Calculated properties

Q: What does rev-vdW-DF2 on r2SCAN+rVV10 geometries give for single Ru adatom on a free-standing pristine 1H-WS2 monolayer (remark: the same calculation in r2SCAN+rVV10 missed its lab check)?
A: The E_bind at the most favourable binding site, free-atom reference, positive when bound is 2.87 eV and the saddle-point energy for permeation relative to the free atom is 1.01 eV.